{"compound": "wurtzite AlN", "space_group": "P63mc", "system": "W on Al's site, charge -1, spin 2, about Cs symmetry, nucleus: N with 3 Al at 1.84 to 1.85 Å and 1 W at 2.03 Å, 2.03 Å from the atom with the most spin", "method": "r2SCAN on HSE06 geometries", "remark": "sensitive to the k-mesh; in a test radical the isotropic part was over 25% off the all-electron value", "a_iso(¹⁴N) [MHz]": 2.50, "¹⁴N anisotropic hyperfine constant b (A∥ = a + 2b) [MHz]": -1.15}